formula & space group & case & method & remark & result \\
\hline
TaH3(NH3)Cp2 adsorbed on N-terminated ε-TaN(10-11) & - & - & r2SCAN+rVV10//rev-vdW-DF2 & the same calculation in rev-vdW-DF2 missed its lab check; an adsorbate's ring lies on the surface, and has nearly left its metal; some starts fell apart, so it may be short-lived & formation energy taking Ta(s), CH$_4$(g), NH$_3$(g) and H$_2$(g) as the reference states 8.08 eV \\
polar orthorhombic (Pca21) Hf0.5Zr0.5O2 with Sr on 6.25% of the cation sites and compensating vacancies on 3.12% of the O sites & - & (001) film at +2% biaxial strain, one quasi-random Hf15Zr15Sr2O62 cell, lowest unconstrained path found for polarization reversal in 32 formula units & PBEsol & not checked against measurements; the path passes a structure below both polar states & energy barrier to polarisation reversal, ΔE$_b$ 26.0 meV per formula unit \\
wurtzite AlN & P6$_3$mc, no. 186 & Zr at the Al position paired with Zr at the Al position, defect charge of -2 & r²SCAN & - & Bader charge on a single N atom at 1.7 Å from the defect centre -2.16 e; Bader charge on a single N atom at 2.0 Å from the defect centre -2.36 e; Bader charge on a single Al atom at 2.6 Å from the defect centre 2.38 e; Bader charge on a single Al atom at 2.7 Å from the defect centre 2.38 e; mean QTAIM charge q(N) of 2 atoms 2.9 Å from the centre of the defect -2.32 e; mean QTAIM charge q(N) of 2 atoms 3.0 Å from the centre of the defect -2.30 e \\
Cl on the Ni site at the CSL interface between Si-terminated NiSi$_2$(111) and Ta-terminated TaN(0001) in the WC structure & - & most stable site, solute coverage 1 atom per 0.88 nm², 7:12 coincidence cell, 10.9° rotation, TaN strained -1% and -1% & r²SCAN & an idealized interface, with no sites tried inside the TaN & solute-to-nearest-Ta distance for the Cl solute 2.34 Å; solute-to-nearest-Si distance for the Cl solute 2.61 Å; solute-to-nearest-N distance for the Cl solute 3.08 Å; solute-to-nearest-Ni distance for the Cl solute 3.21 Å; QTAIM charge of the Cl solute -0.82 e; Voronoi polyhedral volume of the Cl solute atom 16.1 Å³ \\
slab of Ge(111) whose top-layer atoms are each capped with one H & - & etch step (*Ge)2GeF2 + HF(g) + H2O(g) → (*Ge)GeF3 + *GeH + H2O(g) (HF breaking the Ge-Ge back bond, with H2O as the proton's relay; once the site has reacted with 1 HF), 1.25 nm² surface cell & HSE06-D3(BJ)//r2SCAN+rVV10 & its k-points omit Γ, so the gap may be too wide & bottom of the slab's unoccupied states relative to vacuum at the end of the step, with any evolved gas removed -3.79 eV \\
a-Ga$_2$O$_3$ & - & Ga atom (neighbours O at 1.86, 1.88, 1.88 and 1.90 Å; nearest metal Ga at 2.89 Å; 4.12 Å from the defect) at an O vacancy with one H 2.1 Å away (charge 0; as H on metal; the missing O was bonded to 2 Ga; the metals nearest to the vacant site are Ga at 1.2 Å, Ga at 2.2 Å, Ga at 3.2 Å, Ga at 3.5 Å and Ga at 3.5 Å) & r²SCAN & a learned potential made the glass; this form is never the stable one in HSE06 & s-projected atomic spin population (PAW sphere) 0.005 electrons; α minus β p-electron population in the atom's PAW sphere 0.004 electrons; on-site d spin population (PAW sphere) 0.000 electrons \\
heavily Se-doped AlN (P6₃mc) at a doping level of 6.7×10²⁰ cm⁻³ (1.39% of N replaced) & - & periodic neutral doping, host r2SCAN lattice, single mirror plane at the site, without spin-orbit coupling & TASK on r2SCAN geometries & not checked against measurements & selenium character of the conduction band edge 0.4 %; E$_c$(minority spin) − E$_c$(majority spin) -0.134 eV \\
titanium silicide (TiSi$_2$) & Cmcm, no. 63 & bound C–vacancy pair, with the vacancy on the Si site,, most stable of the nonequivalent Si vacancy sites, C with 2 Si and 2 Ti neighbors & r²SCAN & - & lowest of the three local vibrational mode energies of C (host atoms fixed) 33 meV; C vibrational energy ħω (middle of three modes, frozen host lattice) 46 meV; ħω_max of the three C modes (fixed host) 60 meV \\
interstitial O in amorphous In-Ga-Zn oxide (In:Ga:Zn = 5:1:6) & - & at a site where it rests at charge 0 as a peroxide ion, with O bonded to Ga at 1.88 Å, In at 2.37 Å, and O bonded to Zn at 2.01 Å, Zn at 2.12 Å, In at 2.36 Å, Fermi level at the conduction band minimum, against ½O2 & r²SCAN & a learned potential made the glass; not checked against measurements, and a related check on crystals missed; one site in one model; includes a lasting rearrangement of the glass & ΔE$_f$ (charge -2) -0.52 eV \\
Al2Sc & Fd-3m & free-standing 1.69 nm thick (110) film, 13 atomic layers, both faces Al-terminated, 300 K, current along [001] & PBEsol on rescaled r2SCAN geometries & not checked against measurements & ballistic conductance per width G/W at -0.2 eV relative to the Fermi level 10.6 G₀/nm; ballistic conductance per width G/W at -0.1 eV relative to the Fermi level 8.84 G₀/nm; ballistic conductance per width G/W at +0.1 eV relative to the Fermi level 8.09 G₀/nm; ballistic conductance per width G/W at +0.2 eV relative to the Fermi level 8.10 G₀/nm \\
amorphous indium-gallium oxide (1:1 In:Ga) & - & O atom (of a hydroxyl; neighbours Ga at 1.91 Å (which has 5 O), Ga at 1.99 Å (5 O); H at 0.989 Å; 0.99 Å from the defect) at interstitial H (charge -1; as a hydroxyl; nearest metals In at 2.4 Å, Ga at 2.4 Å, Ga at 2.5 Å, Ga at 2.8 Å and Ga at 3.1 Å) & HSE06 ΔSCF on r2SCAN geometries & a learned potential made the glass; it may ionize in a larger cell; metals trap two of the electrons, and in HSE06 such forms are almost never as stable as charge +1; without the cell's charged background, about 0.2 eV higher per unit of positive charge & O 1s core-level binding energy shift relative to the O average in the defect-free film 1.12 eV \\
gas-phase abstraction reaction between Cu(Me-amd) and NH$_2$ producing Cu(CH$_3$NC(CH$_3$)NCH$_2$) plus NH$_3$ & - & Me-amd: N,N'-dimethylacetamidinate & r2SCAN-D4//ωB97X-D3(BJ) & the same calculation in ωB97M-V missed its lab check on activation energies; the saddle lies below the separated products & ΔH‡(298 K) relative to separated reactants on the doublet surface -173.9 kJ mol⁻¹ \\